a-Hf–Al–Ta–O (19.6 at.% Hf, 8.4 at.% Al, 5.7 at.% Ta and 66.2 at.% O) by r2SCAN (remark: a learned potential made the glass) → static relative permittivity 16.4
a-La–Sr–O (36.1 at.% La, 4.9 at.% Sr and 59 at.% O) by r2SCAN with HSE06's shift (remark: a learned potential made the glass) → theoretical optical gap E_opt from Tauc extrapolation 4.72 eV, refractive index at a wavelength of 633 nm 2.030
a-GeAsTeSe (atomic ratio Ge:As:Te:Se = 21:28:29:22) by r2SCAN (remark: a learned potential made the glass) → static relative permittivity 15.9
a-InGeTe (atomic ratio In:Ge:Te = 15:23:62) by r2SCAN with HSE06's shift (remark: a learned potential made the glass; this method failed a lab check: Tauc gap, between like materials) → theoretical optical gap E_opt from Tauc extrapolation 0.654 eV
a-Al–Ti–Y–O (20.8 at.% Al, 11.3 at.% Ti, 5.7 at.% Y and 62.3 at.% O) by r2SCAN with HSE06's shift (remark: a learned potential made the glass) → theoretical optical gap E_opt from Tauc extrapolation 4.46 eV, refractive index at a wavelength of 633 nm 1.957
FeZrCuSi metallic glass (atomic ratio Fe:Zr:Cu:Si = 67:15:6:12) by r2SCAN (remark: a learned potential made the glass) → density 7.133 g/cm^3, average bond length d_avg 2.676 Å, formation energy per atom -0.0426 eV/atom
amorphous La39Hf33Zr28 oxide by r2SCAN with HSE06's shift (remark: a learned potential made the glass) → theoretical optical gap E_opt from Tauc extrapolation 5.39 eV, refractive index at a wavelength of 633 nm 2.104
a-Hf–Si–Zr–Te–O (21.3 at.% Hf, 3.3 at.% Si, 3 at.% Zr, 5.7 at.% Te and 66.7 at.% O) by r2SCAN (remark: a learned potential made the glass) → static relative permittivity 16.6
amorphous Si45H33C22 at 2.307 g/cm³ by r2SCAN (remark: a learned potential made the glass) → static relative permittivity 11.7
amorphous Sb56Ge8S36 by r2SCAN+rVV10 (remark: a learned potential made the glass) → density 4.907 g/cm^3, Young's modulus 28.2 GPa, average coordination number Z 2.77, average bond length d_avg 2.642 Å, formation energy per atom -0.0598 eV/atom
a-SiN:H (69 at.% Si, 9 at.% N and 22 at.% H, 2.004 g/cm3) by r2SCAN (remark: a learned potential made the glass) → static relative permittivity 11.7
a-Zr–Ta–Ba–O (19 at.% Zr, 11 at.% Ta, 2.3 at.% Ba and 67.7 at.% O) by r2SCAN with HSE06's shift (remark: a learned potential made the glass) → theoretical optical gap E_opt from Tauc extrapolation 4.96 eV, refractive index at a wavelength of 633 nm 2.123
amorphous Co70B24Ta6 by r2SCAN (remark: a learned potential made the glass) → density 9.228 g/cm^3, average coordination number Z 12.1, average bond length d_avg 2.409 Å, formation energy per atom -0.0191 eV/atom
a-GeAsSe (atomic ratio Ge:As:Se = 31:36:33) by r2SCAN with HSE06's shift (remark: a learned potential made the glass) → refractive index at a wavelength of 1550 nm 3.580
a-Hf–Al–O (27.6 at.% Hf, 6.9 at.% Al and 65.5 at.% O) by r2SCAN (remark: a learned potential made the glass) → static relative permittivity 17.4
amorphous Y92Hf8 oxide by r2SCAN (remark: a learned potential made the glass) → static relative permittivity 19.4
a-GeAsSe (atomic ratio Ge:As:Se = 31:14:55) by r2SCAN+rVV10 (remark: a learned potential made the glass) → density 4.482 g/cm^3, Young's modulus 23.3 GPa, average coordination number Z 2.74, average bond length d_avg 2.413 Å, formation energy per atom -0.143 eV/atom
a-Zr–Ti–O (17 at.% Zr, 16.3 at.% Ti and 66.7 at.% O) by r2SCAN (remark: a learned potential made the glass) → static relative permittivity 25.5
amorphous In50Ga23Sn18Zn9 oxide by r2SCAN (remark: a learned potential made the glass) → static relative permittivity 16.2
a-Ti–Hf–Ta–Zr–O (21.5 at.% Ti, 4.6 at.% Hf, 4.6 at.% Ta, 2 at.% Zr and 67.4 at.% O) by r2SCAN+rVV10 (remark: a learned potential made the glass) → density 5.536 g/cm^3, Young's modulus 132 GPa, average cation coordination number 5.89, average bond length d_avg 1.986 Å, formation energy per atom -3.35 eV/atom
a-Hf–Sr–Y–O–N (20.7 at.% Hf, 15.5 at.% Sr, 3.6 at.% Y, 56 at.% O and 4.2 at.% N) by r2SCAN (remark: a learned potential made the glass) → static relative permittivity 16.3
a-Si–Al–Mg–O (25.7 at.% Si, 7.7 at.% Al, 1.8 at.% Mg and 64.8 at.% O) by r2SCAN with HSE06's shift (remark: a learned potential made the glass) → theoretical optical gap E_opt from Tauc extrapolation 6.89 eV, refractive index at a wavelength of 633 nm 1.502
a-Hf–Ta–Zr–Si–O (8.6 at.% Hf, 8.6 at.% Ta, 7.7 at.% Zr, 7 at.% Si and 68.1 at.% O) by r2SCAN with HSE06's shift (remark: a learned potential made the glass) → theoretical optical gap E_opt from Tauc extrapolation 5.01 eV, refractive index at a wavelength of 633 nm 1.997
a-B–Mg–Al–O (15.5 at.% B, 15.5 at.% Mg, 12.1 at.% Al and 56.9 at.% O) by r2SCAN (remark: a learned potential made the glass) → static relative permittivity 7.37